First-principles data

PET-OMat-S (machine-learned potential) run on TaNbPt3 (P4mm) finished: lowest zone-centre optic mode frequency (negative when imaginary) = 50.24 1/cm
PET-OMat-S (machine-learned potential) run on La₂AgPtGa₄Al₈ (I4/mmm) finished: lowest zone-centre optic mode frequency (negative when imaginary) = 54.73 1/cm
HSE06 run on KMg₄PAs₂ (P4/mmm) finished: lowest zone-centre optic mode frequency (negative when imaginary) = 41.65 1/cm
SevenNet-l3i5 (machine-learned potential) run on TaZnAl₂ (I-4m2) finished: lowest zone-centre optic mode frequency (negative when imaginary) = 131.7 1/cm
MACE-MPA-0 (machine-learned potential) run on FeCo₄Zn₂Sn (P4/mmm) finished: lowest zone-centre optic mode frequency (negative when imaginary) = 95.03 1/cm
MACE-MPA-0 (machine-learned potential) run on BaZrPb2O6 (P4mm) finished: lowest zone-centre optic mode frequency (negative when imaginary) = -88.56 1/cm
PBEsol+D3(BJ) run on C4F6 (R-3m), +1% biaxial strain in the (0001) plane finished: lowest zone-centre optic mode frequency (negative when imaginary) = -72.54 1/cm
PET-OMat-S+D3(BJ) (machine-learned potential) run on P₄SO₆ (P2₁/c) finished: lowest zone-centre optic mode frequency (negative when imaginary) = 39.67 1/cm
PBEsol run on Ba₂MnSO₆ (P4/mmm) (remark: not the ground state) finished: lowest zone-centre optic mode frequency (negative when imaginary) = -690.0 1/cm
PBEsol run on V₄C₂SnPb (P-6m2) finished: lowest zone-centre optic mode frequency (negative when imaginary) = 56.89 1/cm
PBEsol run on Ba₃Co (Cmmm) finished: lowest zone-centre optic mode frequency (negative when imaginary) = -58.53 1/cm
MACE-MPA-0 (machine-learned potential) run on IrPtAg₃Al₅ (P4mm) finished: lowest zone-centre optic mode frequency (negative when imaginary) = 24.37 1/cm